First-principles data

Mn$_{5}$P in Cmmm / r2SCAN + spin-orbit coupling / spin magnetisation: 0.38 T
Rb5ClF4 in C2/m / r2SCAN+rVV10 shifted to the HSE06 gap / refractive index at long wavelengths: 1.48 / electronic permittivity: 2.20 / refractive index at 589 nm: 1.49 / birefringence at long wavelengths: 0.006 / birefringence at 589 nm: 0.006 / Abbe number: 73
CsK$_{4}$Cu$_{3}$F$_{12}$ in Im-3 / r²SCAN / field gradient Vzz (Cs): 0.00 ×10²¹ V/m² / field gradient Vzz (K): 2.59 ×10²¹ V/m² / field gradient's asymmetry (K): 0.00 / quadrupole coupling size (K): 3.77 MHz / highest NQR line (K): 1.89 MHz / field gradient Vzz (Cu): -13.6 ×10²¹ V/m²
Ba$_{2}$SrY$_{2}$Cu$_{2}$PtO$_{10}$ in C2/m / r²SCAN / bulk modulus: 115 GPa